Crystal & Space group & Case & Method & Result \\
\hline
C3H5N9 & P-1 & at 4.5 GPa & r²SCAN+D3(BJ) & lattice constant a 4.747 Å; lattice constant b 5.656 Å; lattice constant c 10.98 Å; density 2.027 g/cm³; mean distance to the nearest neighbour 1.189 Å; shortest distance from H to its first shell of neighbours 1.015 Å \\
S & I4/mmm & at 3 GPa & r²SCAN+rVV10 & density of states within about 0.2 eV of the Fermi level 0.291 states/eV per atom; mean Fermi velocity 9.747 10⁵ m/s \\
Au4CdLi3Ba3 & Cm, monoclinic & keeping the Ba3Mg3CdAu4 lattice & WC & density of states within about 0.4 eV of the Fermi level 0.511 states/eV per atom \\
Al6InSb7 & R3, rhombohedral & - & PBEsol & volume 30.0 Å³/atom \\